First-principles data

According to r2SCAN, BaY2Si3O10 (space group P2_1/m, #11) has a ρ of 4.27 g/cc, a ΔE vs. competing phases of -9 meV atom⁻¹ and an E_coh of 6.73 eV atom⁻¹. According to r2SCAN, Ti2NbN3 (space group P-3m1, #164) has a ρ of 6.45 g/cc, a ΔE vs. competing phases of 70 meV atom⁻¹, an E_coh of 6.70 eV atom⁻¹ and a N(EF) of 0.45 per eV per atom.